Simulation summary

formula	case	method	remark	C_Q(¹⁷O) [MHz]	η (EFG)
glassy InGaZnO4	O atom (neighbours Ga at 1.86 Å (which has 4 O), Zn at 2.02 Å (4 O), In at 2.19 Å (5 O), In at 2.26 Å (6 O); 2.57 Å from the defect) at an O vacancy (charge 0; the missing O was bonded to 2 In, 1 Ga and 1 Zn; nearest metals In at 2.1 Å, Zn at 2.2 Å, In at 2.3 Å, Ga at 2.4 Å and Zn at 3.3 Å)	LAK on r²SCAN geometries	such values missed their lab check; a learned potential made the glass	3.10	0.51